Simulation summary

A substitutional tin impurity at the phosphorus site in zinc blende AlP (charge state -1) was studied in DFT (r2SCAN), where its d(Sn–Al) for the 4 closest Al atoms equals 2.53 Å and its Sn–Al stretching force constant for the 4 nearest Al neighbors equals 8.0 eV/Å².